rhombohedral Li4CaMgSi2 (R3m), -1% biaxial strain in the (0001) plane
functional: PET-OMat-S (machine-learned potential)
energy relative to the unstrained cell: 0.908 meV/atom
mean in-plane stress, positive in tension: -0.695 GPa